Task: estimate the HSE06+D3 result for C28H30O2S2 (P-1) (under an applied pressure of 2 GPa).
Answer: largest O–ligand distance in the first coordination shell 1.217 Å and (V − V0)/V0 -11.94 %

Task: estimate the DFT (r2SCAN) result for FeRh2Sr2 (Immm) (remark: not the ground state).
Answer: density of states within about 0.2 eV of the Fermi energy 0.591 states/eV per atom, degree of spin polarisation around EF -23.17 % and largest local spin magnetic moment μ_spin 3.111 μB

Q: What does DFT-PBEsol give for CoGe2HfY (I-4m2)?
A: The formation energy from the elements is -0.6 eV atom⁻¹.

Task: estimate the DFT-PBEsol result for Al2Co3Ir2Pt (Pmmm) (+0.5% (001) biaxial strain).
Answer: density of states within about 0.2 eV of the Fermi energy 1.201 states/eV per atom, degree of spin polarisation around EF -27.92 %, largest local spin magnetic moment μ_spin 1.564 μB, energy relative to the unstrained structure 0.498 meV/atom and avg. in-plane stress (+ = tension) 1.165 GPa

Task: estimate the hybrid DFT (HSE06) result for Y5Zr3N8 (R-3m).
Answer: computed bandgap 0.0 eV

Q: What does r²SCAN+rVV10 give for PtS6Se2Zr3 (P3m1)?
A: The a is 3.674 Å, the cell parameter along the c axis is 23.52 Å, the mass per unit volume is 4.947 g/cm3 and the nearest-neighbor distance averaged over all atoms is 2.545 Å.

Task: estimate the rev-vdW-DF2 result for SSeSn2Te2 (P3m1).
Answer: formation energy from the elements -0.1 eV atom⁻¹

Task: estimate the vdW-DF-cx result for Ba2IKO6 (R-3) (+1.6% strain along [11-20], no Poisson relaxation) (remark: doubtful).
Answer: orientationally averaged effective hole mass (harmonic average) 2.485 m_e

Task: estimate the DFT (r2SCAN) result for Ba3In2Bi4 (C2/m) (+1.5% uniaxial strain along [001]).
Answer: computed bandgap 0.0 eV

Task: estimate the vdW-DF3-opt2 result for Al5As5GaSe (P1).
Answer: density of states within about 0.4 eV of the Fermi energy 0.341 states/eV per atom

Task: estimate the SevenNet-0 (machine-learned potential) result for AuInSc (P-62m).
Answer: formation energy from the elements -0.7 eV atom⁻¹

Q: What does MACE-MPA-0 (machine-learned potential) give for LaO2ScSe (Cmcm) (ε_[100] = +2.4%, uniaxial)?
A: The energy relative to the unstrained structure is 4.776 meV/atom and the stress along the uniaxial loading direction (positive for tension) is 3.509 GPa.

Task: estimate the PBE0 result for BaNiO8S2 (R-3) (keeping the BaNiSe2O8 lattice).
Answer: lowest photon energy hν with α ≥ 10 μm⁻¹ 7.457 eV, R at 589 nm 5.147 %, refractive index at 589 nm 1.587, k at 589 nm 0.000, refractive index at 193 nm 1.726 and k at 193 nm 0.000

Q: What does DFT-PBEsol give for AsLi3O4 (P-43n) (+3% (001) biaxial strain)?
A: The computed bandgap is 3.7 eV.

Task: estimate the hybrid DFT (HSE06) result for Cd5Se7Zn2 (R3m).
Answer: a 4.247 Å, cell parameter along the c axis 73.33 Å, mass per unit volume 5.418 g/cm3, nearest-neighbor distance averaged over all atoms 2.574 Å, shortest center-to-vertex distance in the Se coordination polyhedron 2.462 Å and largest Se–ligand distance in the first coordination shell 2.657 Å

Q: What does DFT-PBEsol give for Co5Cu4Ni (P3m1)?
A: The magnetic moment per atom is 0.8 μB per atom.

Q: What does hybrid DFT (HSE06) give for Al5AuMoTa (Pmm2) (-0.5% (100) biaxial strain)?
A: The cell volume per atom is 15 A^3/atom.

Q: What does DFT-PBEsol give for SnGeSi8 (Imm2)?
A: The cell volume per atom is 22 A^3/atom.

Task: estimate the hybrid DFT (HSE06) result for O8ScTe2Tl (P-3m1).
Answer: cell volume per atom 19 A^3/atom

Q: What does CHGNet 0.3.0 (machine-learned potential) give for PdCo2RhO6 (R3) (R3 order with 50% unlike pairs)?
A: The VRH shear modulus G is 40.73 GPa, the E_VRH is 111.3 GPa, the elastic modulus C11 is 211.3 GPa, the elastic modulus C12 is 127.4 GPa, the elastic modulus C13 is 111.8 GPa and the elastic modulus C33 is 152.9 GPa.

Q: What does MACE-MPA-0 (machine-learned potential) give for O8PbS2Zn (P-3)?
A: The frequency of the lowest Γ-point optical mode (negative values denote imaginary frequencies) is -63.32 cm⁻¹.

Q: What does optB88-vdW give for AsCl2F (Cm)?
A: The orientationally averaged effective hole mass (harmonic average) is 1.726 m_e.

Task: estimate the r²SCAN+D3(BJ) result for Nb2SeTe5Zr (P3m1) (-1.2% (0001) biaxial strain).
Answer: density of states within about 0.2 eV of the Fermi energy 0.606 states/eV per atom, energy relative to the unstrained structure 2.753 meV/atom and avg. in-plane stress (+ = tension) -1.405 GPa

Task: estimate the DFT (r2SCAN) result for V5Ru4Co (P4/mmm) (-2.25% biaxial strain in the (001) plane, other dimensions held).
Answer: magnetic moment per atom 0.5 μB per atom